Calculated properties

crystal, symmetry, system, functional, density of states within about 0.4 eV of the Fermi level [states/eV per atom]
ordered PdSe1.5S0.5, "Pc, #7", "As substitutional on Se (As_Se) (site 2 of 3), 8.33% As doping", r2SCAN meta-GGA, 0.536
HfTaSi4, "P21/m, #11", -, DFT (PBEsol), 0.398